## Zr-Ti-Au-Al compound ZrTi₃Au₄Al₄ in C2/m
GGA-PBEsol results
remark: doubtful: the cell and its end members may not have kept one structure
energy of mixing from TiAuAl and ZrAuAl in the P63/mmc structure: 6.861 meV/atom